r2SCAN predicts that BaAl₂ (C2/m, No. 12) has an optical reflectivity R at 450 nm of 53 %, an optical reflectivity R at 550 nm of 49 %, an optical reflectivity R at 633 nm of 46 % and an optical reflectivity R at 650 nm of 46 %.
r2SCAN gives SbP₂O₆ (Cmcm, No. 63) an optical reflectivity R at 450 nm of 10 %, an optical reflectivity R at 550 nm of 8 %, an optical reflectivity R at 633 nm of 8 % and an optical reflectivity R at 650 nm of 8 %.
r2SCAN gives Sc2Ni3Si4 (Cmce) an optical reflectivity R at 450 nm of 45 %, an optical reflectivity R at 550 nm of 48 %, an optical reflectivity R at 633 nm of 52 % and an optical reflectivity R at 650 nm of 52 %.
r2SCAN gives Sr3Ir4Ge4 (I-43m) an optical reflectivity R at 450 nm of 33 %, an optical reflectivity R at 550 nm of 41 %, an optical reflectivity R at 633 nm of 40 % and an optical reflectivity R at 650 nm of 41 %.
r2SCAN gives YFe5 (F-43m) an optical reflectivity R at 450 nm of 59 %, an optical reflectivity R at 550 nm of 60 %, an optical reflectivity R at 633 nm of 63 % and an optical reflectivity R at 650 nm of 64 %.
r2SCAN+rVV10 predicts that Ba₄SiTeI₂ (P2/m, No. 10) has an optical reflectivity R at 450 nm of 20 %, an optical reflectivity R at 550 nm of 21 %, an optical reflectivity R at 633 nm of 21 % and an optical reflectivity R at 650 nm of 20 %.
r2SCAN gives Ca₃ScPt₄ (P4/mmm, No. 123) an optical reflectivity R at 450 nm of 53 %, an optical reflectivity R at 550 nm of 68 %, an optical reflectivity R at 633 nm of 74 % and an optical reflectivity R at 650 nm of 74 %.
r2SCAN gives Rh2ZrSn (I4/mmm) an optical reflectivity R at 450 nm of 56 %, an optical reflectivity R at 550 nm of 55 %, an optical reflectivity R at 633 nm of 50 % and an optical reflectivity R at 650 nm of 49 %.